Calculated properties

Q: What does DFT (r2SCAN) give for the (10-17) surface of Pb2TeSe in R-3m?
A: The surface formation energy is 0.3 J/m2.

Task: estimate the r2SCAN+rVV10 result for a Cu3Au-type Pd3Sn(221) slab.
Answer: surface formation energy 1.8 J/m2